Simulation summary

Crystal; Symmetry; Theory; Longitudinal sound velocity vl (polycrystalline) [km/s]; Aggregate shear-wave velocity VS [km/s]; Debye characteristic temperature from elastic data [K]
Ag5CuSc4; Cmmm, No. 65; DFT (PBEsol); 4.364; 1.986; 254.0